Computed values

Within HISS, a neutral Sc-on-La antisite defect (Sc_La) in Mg6LaSc (P4/mmm) (cell size N_atoms = 32) is found to have a density of states within about 0.4 eV of the Fermi level of 0.423 states/eV per atom. Within PBEsol, Ni at the Fe position (Ni_Fe) in FePd6In (P4/mmm) (on 1 of 4 sublattice sites) is found to have a density of states within about 0.4 eV of the Fermi level of 0.899 states/eV per atom, a spin polarisation near the Fermi level of -16.40 %, a net spin moment of the cell of 13.46 μB and a largest spin moment on one atom of 3.288 μB. CoNb3S6 (P6322) was studied in r2SCAN+rVV10, where its density of states within about 0.4 eV of the Fermi level equals 0.417 states/eV per atom. Within v2-sregTM, Cu at the Mo position (Cu_Mo) in AlB2-type molybdenum diboride (12.5% Cu doping) is found to have a density of states within about 0.4 eV of the Fermi level of 0.453 states/eV per atom. Within r²SCAN, Cd at the Ag position (Cd_Ag) (10-fold site) in LaAg9Zn3 (P-1) (on 1 of 18 sublattice sites) is found to have a density of states within about 0.4 eV of the Fermi level of 0.385 states/eV per atom. A neutral O-site vacancy (V_O) (site 2 of 3) in Ru2O5 (C2/m) (cell size N_atoms = 28) was studied in r2SCAN+D3(BJ)-ATM, where its density of states within about 0.4 eV of the Fermi level equals 0.488 states/eV per atom. Within HSE06, Ta5Nb3C8 (R-3m) is found to have a density of states within about 0.4 eV of the Fermi level of 0.270 states/eV per atom. Within r²SCAN, Nb4Mo8IrRh3 (Cm) is found to have a density of states within about 0.4 eV of the Fermi level of 1.027 states/eV per atom and an energy of mixing from NbMo2Ir and NbMo2Rh in the Ama2 structure of -0.722 meV/atom. SrIrNiZn (R3m) was studied in HSE06, where its density of states within about 0.4 eV of the Fermi level equals 0.384 states/eV per atom. Sc3Hf5P8 (R-3m) was studied in PBEsol, where its density of states within about 0.4 eV of the Fermi level equals 0.345 states/eV per atom, its shear modulus (Hill average) equals 80.24 GPa, its Young's modulus (Hill average) equals 200.7 GPa, its elastic constant C11 equals 235.6 GPa, its elastic constant C12 equals 67.91 GPa and its elastic constant C13 equals 98.40 GPa. Ca2IrInN (P4/mmm) was studied in PBEsol, where its density of states within about 0.4 eV of the Fermi level equals 0.440 states/eV per atom. P at the Se position (P_Se) (site 1 of 6) in NbMo3Se6Te2 (P1) (on 1 of 12 sublattice sites) was studied in rVV10 (remark: doubtful: it relaxed to a cell whose proportions differ from the given one's by over 8%), where its density of states within about 0.4 eV of the Fermi level equals 0.452 states/eV per atom. Within r²SCAN, Cd at the Mg position (Cd_Mg) (next to 6 Ga and 6 Mg) in Mg2Ga (P-62m) (on 1 of 24 sublattice sites) is found to have a density of states within about 0.4 eV of the Fermi level of 0.380 states/eV per atom. Within LDA, neutral O at an interstitial site (O_i) in La7Bi2SbN2 (I4/mmm) (cell size N_atoms = 24) is found to have a density of states within about 0.4 eV of the Fermi level of 0.616 states/eV per atom. Within AM05, Cd at the Al position (Cd_Al) (site 2 of 2) in NbNiAl2 (I-4m2) (10% Cd doping) is found to have a density of states within about 0.4 eV of the Fermi level of 0.749 states/eV per atom. Within r2SCAN+D3(BJ)-ATM, a neutral N-site vacancy (V_N) (next to 3 Mg and 3 Ta) in Mg5Ta3N8 (R-3m) (cell size N_atoms = 32) is found to have a density of states within about 0.4 eV of the Fermi level of 0.180 states/eV per atom. Within r²SCAN, ZrTaNb4N6 (P3m1) is found to have a density of states within about 0.4 eV of the Fermi level of 0.236 states/eV per atom. Within r²SCAN, YScMn2CSi2 (Cm) is found to have a density of states within about 0.4 eV of the Fermi level of 0.508 states/eV per atom, a spin polarisation near the Fermi level of -6.45 % and a largest spin moment on one atom of 1.850 μB. Sr2Pd4Ga3Al (P-4m2) was studied in HSE06, where its density of states within about 0.4 eV of the Fermi level equals 0.433 states/eV per atom. Within r2SCAN+D3(BJ), TiPt3Te8 (P-3m1) is found to have a density of states within about 0.4 eV of the Fermi level of 0.505 states/eV per atom. Within GAM, MoRu2Ni (P4/mmm) is found to have a density of states within about 0.4 eV of the Fermi level of 0.912 states/eV per atom. Within r²SCAN, Te at the S position (Te_S) in Cu3AlS4 (I-42m) (on 1 of 16 sublattice sites) is found to have a density of states within about 0.4 eV of the Fermi level of 0.605 states/eV per atom. Within r2SCAN+SOC, a neutral Si interstitial in Y2Ru3RhSi4 (P-4m2) (30-atom cell) is found to have a density of states within about 0.4 eV of the Fermi level of 0.402 states/eV per atom. Within LDA, a neutral Sn vacancy (site 3 of 3) in Ba2RhIr3Sn4 (P-4m2) (30-atom cell) is found to have a density of states within about 0.4 eV of the Fermi level of 0.581 states/eV per atom. Within AM05, V5Se4 (I4/m) is found to have a density of states within about 0.4 eV of the Fermi level of 0.779 states/eV per atom. Within PBEsol, Al at the Ga position (Al_Ga) in Ba2PtPdGa6 (R-3m) (on 1 of 18 sublattice sites) is found to have a density of states within about 0.4 eV of the Fermi level of 0.293 states/eV per atom. Sr5Bi3 (P63/mcm) was studied in HSE06, where its density of states within about 0.4 eV of the Fermi level equals 0.236 states/eV per atom. Ta substituting for W (12-fold site) in TiW (R3) (1 in 16) was studied in WC, where its density of states within about 0.4 eV of the Fermi level equals 1.095 states/eV per atom. Within HSE06, a neutral Pt vacancy (5-fold site) in Ba2Pt3AgSn4 (P-4m2) (30-atom cell) is found to have a density of states within about 0.4 eV of the Fermi level of 0.430 states/eV per atom. As substituting for Mo in D019 MoCo3 (P63/mmc) (1 in 6) was studied in r²SCAN, where its density of states within about 0.4 eV of the Fermi level equals 0.779 states/eV per atom, its spin polarisation near the Fermi level equals -15.31 %, its net spin moment of the cell equals 10.57 μB and its largest spin moment on one atom equals 0.814 μB. Within HSEsol, a neutral Hf vacancy in Hf2PdAl3 (P63/mmc) (36-atom cell) is found to have a density of states within about 0.4 eV of the Fermi level of 0.583 states/eV per atom. A neutral La self-interstitial (La_i) in La2Y3ScTe6 (P-1) (cell size N_atoms = 36) was studied in MS-PBEl, where its density of states within about 0.4 eV of the Fermi level equals 0.668 states/eV per atom.